DFT results

Compound & Space group & Case & Method & Result & experiment \\
\hline
BaFe2N2 & Ibam & no spin & r2SCAN & mass density 5.59 g/cm3; atomization energy per atom 4.42 eV atom⁻¹; electronic DOS g(E$_F$) 0.521 per eV per atom & - \\
BeMoO$_3$ & P2$_1$ & - & r2SCAN & mass density 5.41 g/cm3; ΔE vs. competing phases 37 meV atom⁻¹; atomization energy per atom 6.01 eV atom⁻¹; electronic DOS g(E$_F$) 0.08 per eV per atom & - \\
Sc3O4 & P21/c & - & r2SCAN & mass density 3.64 g/cm3; ΔE vs. competing phases 65 meV atom⁻¹; atomization energy per atom 6.96 eV atom⁻¹ & - \\
TiVN2 & R-3m & - & r2SCAN & mass density 5.68 g/cm3; ΔE vs. competing phases 27 meV atom⁻¹; atomization energy per atom 6.36 eV atom⁻¹; electronic DOS g(E$_F$) 0.12 per eV per atom & - \\
Ca2Fe3RhAs4 & P42/mcm & - & r2SCAN & mass density 5.90 g/cm3; ΔE vs. competing phases 79 meV atom⁻¹; atomization energy per atom 4.12 eV atom⁻¹; electronic DOS g(E$_F$) 0.44 per eV per atom & - \\
monoclinic Li3YMn2Zr2N6 & Cm, #8 & - & r2SCAN & mass density 4.98 g/cm3; ΔE vs. competing phases 116 meV atom⁻¹; atomization energy per atom 5.13 eV atom⁻¹ & - \\
Ru$_3$Te$_5$ & C2/c & - & r2SCAN+rVV10 & mass density 8.68 g/cm3; ΔE vs. competing phases 130 meV atom⁻¹; atomization energy per atom 4.33 eV atom⁻¹ & - \\
PdTe2 & P-3m1 & - & r2SCAN & mass density 7.99 g/cm3; ΔE vs. competing phases -54 meV atom⁻¹; atomization energy per atom 3.21 eV atom⁻¹; electronic DOS g(E$_F$) 0.47 per eV per atom & density = 8.33 g/cm³ (Cd(OH)2 (C6) type, single crystal, pycnometry) \\
AgPtSe2 & P2/m & - & r2SCAN+rVV10 & mass density 9.45 g/cm3; ΔE vs. competing phases 49 meV atom⁻¹; atomization energy per atom 3.96 eV atom⁻¹; electronic DOS g(E$_F$) 0.27 per eV per atom & - \\
CuHf$_6$O$_{13}$ & P$\bar{1}$ & - & r2SCAN & mass density 9.68 g/cm3; atomization energy per atom 7.41 eV atom⁻¹ & - \\
Pa$_2$InSb & I4/mmm & - & r2SCAN & mass density 11.11 g/cm3; ΔE vs. competing phases 146 meV atom⁻¹; atomization energy per atom 4.71 eV atom⁻¹; electronic DOS g(E$_F$) 0.80 per eV per atom & - \\
GaSb3O6 & P-3 & - & r2SCAN+rVV10 & mass density 4.98 g/cm3; ΔE vs. competing phases 85 meV atom⁻¹; atomization energy per atom 4.39 eV atom⁻¹ & - \\
Be3P2 & P42/nmc & - & r2SCAN & mass density 2.24 g/cm3; atomization energy per atom 3.96 eV atom⁻¹ & Be3P2 (cubic, Ia-3): density = 2.24 g/cm³ (298 K) \\
LiFeAl$_3$As$_4$ & R3m & - & r2SCAN & mass density 3.92 g/cm3; ΔE vs. competing phases 113 meV atom⁻¹; atomization energy per atom 3.63 eV atom⁻¹ & - \\
CoBi3 & P-3 & - & r2SCAN+rVV10 & mass density 9.75 g/cm3; ΔE vs. competing phases 132 meV atom⁻¹; atomization energy per atom 3.03 eV atom⁻¹; electronic DOS g(E$_F$) 0.51 per eV per atom & - \\
CrO & P42/mmc & - & r2SCAN+U & mass density 4.80 g/cm3; ΔE vs. competing phases 79 meV atom⁻¹ & - \\
Sr$_2$YBiSe$_5$ & Pnma & - & r2SCAN & mass density 5.42 g/cm3; ΔE vs. competing phases 56 meV atom⁻¹; atomization energy per atom 4.26 eV atom⁻¹ & - \\
NaSr$_2$ReO$_6$ & P2$_1$/c & - & r2SCAN & mass density 5.92 g/cm3; atomization energy per atom 5.45 eV atom⁻¹ & - \\
Y$_2$MgMoO$_6$ & Pmmn & - & r2SCAN+U & mass density 4.96 g/cm3; ΔE vs. competing phases 100 meV atom⁻¹ & - \\
Sc$_3$RuC$_4$ & Immm & - & r2SCAN & mass density 5.13 g/cm3; ΔE vs. competing phases -93 meV atom⁻¹; atomization energy per atom 6.69 eV atom⁻¹; electronic DOS g(E$_F$) 0.32 per eV per atom & - \\
Sc3InHf2S10 & I41/amd & - & r2SCAN+rVV10 & mass density 4.22 g/cm3; atomization energy per atom 5.52 eV atom⁻¹ & - \\
AgCu$_2$PO$_4$ & P2/c & - & r2SCAN+rVV10 & mass density 5.39 g/cm3; ΔE vs. competing phases 112 meV atom⁻¹; atomization energy per atom 4.57 eV atom⁻¹ & - \\
metaboric acid (HBO$_2$) & Cc & - & r2SCAN+rVV10 & mass density 2.70 g/cm3; atomization energy per atom 5.57 eV atom⁻¹ & HBO2 (phase not stated): density = 2.486 g/cm³ \\
HfCO$_4$ & I4$_1$/amd & - & r2SCAN+rVV10 & mass density 7.69 g/cm3; ΔE vs. competing phases 90 meV atom⁻¹; atomization energy per atom 6.83 eV atom⁻¹ & - \\